crystal  symmetry  functional  remark  mixing enthalpy with respect to P-3m1 NbSe2 and P-3m1 NbS2 [meV per atom]
monoclinic ordered NbSe0.75S1.25  Cm, no. 8  PET-OMat-S (machine-learned potential)  doubtful: it includes the strain energy of another functional's geometry  -2.246